DFT results

Within r2SCAN+rVV10, orthorhombic BaRhH<sub>2</sub> (space group Cmcm) is found to have a net magnetic moment μ of 0.1 Bohr magnetons per atom. Within r2SCAN, hexagonal CoPtO<sub>2</sub> (space group P6<sub>3</sub>/mmc) is found to have a volume of 10 Å³ per atom. Within r2SCAN+rVV10, hexagonal Y<sub>2</sub>Zn<sub>6</sub>Ge<sub>3</sub> (space group P-62m) is found to have a charge-current spin polarization P<sub>j</sub> (majority spin positive) of 0.0 %, a √⟨v_F²⟩ of 4.69 10⁵ m/s, a smallest principal value of the plasma frequency tensor of 2.05 eV, a product of bulk resistivity and electron mean free path of 48.4 10⁻¹⁶ Ω m², a product of bulk resistivity and mean free path along the most favourable axis of 37.4 10⁻¹⁶ Ω m² and a resistivity × electron MFP, worst axis of 56.7 10⁻¹⁶ Ω m². ScCl3 (space group R-3) was studied in r2SCAN+rVV10 (remark: without LO-TO splitting), where its highest optical phonon frequency at Γ equals 358 cm^-1.